First-principles data

r²SCAN+rVV10 predicts that the band of the Si-O stretch of O bonded to Ru and Si (one mode per cell) at the reacting site after the step O-Ru(C5H5)* + H2O → O-Ru(OH)* + CpH (earlier: RuCp2 binds at O-H and loses Cp as CpH) on Q³ α-cristobalite SiO2(101) surface (4.9 SiOH nm⁻²) (1.6 nm² cell) (remark: the product may have lower forms) has an average interatomic distance in the bonds that stretch of 1.603 angstrom, a Cartesian interatomic force constant along the bond of 30.0 eV/Å² and a band composition (share of the assigned motion) of 63 %.